Simulation summary

Within DFT (r2SCAN), an In atom (with a share of the trapped electrons; neighbours O at 2.11, 2.21 and 2.39 Å; nearest metal Ga at 2.97 Å; 1.5 Å from the defect) at an O vacancy (charge 0; the missing O was bonded to 1 In, 1 Ga and 2 Zn; nearest metals In at 1.5 Å, Ga at 1.8 Å, Zn at 2.2 Å, Zn at 2.7 Å and Ga at 3.5 Å) in amorphous phase of InGaZnO4 (3 K/ps quench) (remark: not checked against measurements; a learned potential made the glass; includes a lasting rearrangement of the glass; with the core hole its sign may differ) is found to have an initial-state In 1s binding-energy shift (relative to its element's mean in the defect-free film) of 0.35 eV and an initial-state In 1s binding-energy shift (relative to the same atom without the defect) of 0.45 eV.